First-principles data

r2SCAN-D4//PBE0-D3(BJ) run on the gas-phase reaction GaMe2(OiPr) + NH3 → GaMe2(NH2) + iPrOH (remark: not checked against measurements; the saddle lies below the separated products; the reactants first form a complex; the barrier from the reactants' complex may be much higher) finished: enthalpy of activation at 298 K (one step, relative to separated reactants) = -28.1 kJ/mol
r2SCAN-D4//PBE0-D3(BJ) run on the gas-phase reaction Se(iBu)2 → SeH(iBu) + Me2C=CH2 (remark: not checked against measurements) finished: single-step enthalpy barrier at 298 K = 249.5 kJ/mol
CCSD(T)//ωB97X-D3(BJ) run on gas-phase ligand-exchange reaction AlF3 + SiH2Cl2 → AlClF2 + SiH2ClF (remark: not checked against measurements) finished: activation enthalpy at 298 K relative to the separated reactants on the singlet surface = -10.7 kJ/mol
PW6B95-D3(BJ)//ωB97X-D3(BJ) run on gas-phase ligand exchange Mo(CH2CHCH2)Cp(CO)2 + Si2H6 → MoHCp(CO)2 + CH2CHCH2SiH2SiH3 (remark: not checked against measurements) finished: activation enthalpy at 298 K relative to the separated reactants on the singlet surface = 152.3 kJ/mol
PBE0-D3(BJ)//ωB97X-D3(BJ) run on the gas-phase addition MoO2F2 + H2O → MoO(OH)2F2 (remark: not checked against measurements) finished: activation enthalpy at 298 K relative to the separated reactants on the singlet surface = 51.5 kJ/mol
ωB97M(2)//PBE0-D3(BJ) run on gas-phase reaction Sn(NiPr2)4 → Sn(NHiPr)(NiPr2)3 + propene (remark: not checked against measurements) finished: single-step enthalpy barrier at 298 K = 260.6 kJ/mol
CCSD(T)//ωB97X-D3(BJ) run on oxidative addition reaction RhCl(PF3)2 + HCl → RhHCl2(PF3)2 in the gas phase (remark: the same calculation in ωB97M-V missed its lab check on activation energies; its basis overbinds saddles with such heavy atoms, so the barrier is probably too low) finished: activation enthalpy at 298 K relative to the separated reactants on the singlet surface = -12.4 kJ/mol
CCSD(T)//PBE0-D3(BJ) run on gas-phase reaction (CH3)2NNH2 → CH3NCH2 + NH3 (remark: the same calculation in ωB97M-V missed its lab check on main-group barriers) finished: single-step activation enthalpy at 298 K = 295.0 kJ/mol
CCSD(T)//ωB97X-D3(BJ) run on the gas-phase silylation CuCl + Si2Cl6 → Cu(SiCl3) + SiCl4 (remark: not checked against measurements; its basis overbinds saddles with such heavy atoms, so the barrier is probably too low) finished: activation enthalpy at 298 K relative to the separated reactants on the singlet surface = -15.0 kJ/mol
CCSD(T)//ωB97X-D3(BJ) run on gas-phase reaction HfCl4 + HOSiH2OSiH2OH → Hf(OSiH2OSiH2OH)Cl3 + HCl, path: direct proton transfer from the second OH; second reactant: a molecular model of a pair of neighbouring silanols; surface modeled: silica (remark: not checked against measurements; the saddle lies below the separated products; its basis overbinds saddles with such heavy atoms, so the barrier is probably too low) finished: activation enthalpy at 298 K relative to the separated reactants on the singlet surface = -70.7 kJ/mol
PBE0-D3(BJ) run on gas-phase reaction Mo(NEt2)4 → MoH(NEt2)3 + EtN=CHMe (remark: not checked against measurements; the saddle lies below the separated products; the products need a change of spin) finished: single-step enthalpy barrier at 298 K = 112.9 kJ/mol, Δ‡S (one step, 298 K, 1 bar) = -11 J/(mol K)
ωB97M-V//ωB97X-D3(BJ) run on gas-phase reaction MoOF4 + Si(OH)2(OSiH3)2 → Mo(OSi(OH)(OSiH3)2)(OH)F4, second reactant: a molecular model of a geminal silanol; surface modeled: silica (remark: not checked against measurements) finished: activation enthalpy at 298 K relative to the separated reactants on the singlet surface = 86.9 kJ/mol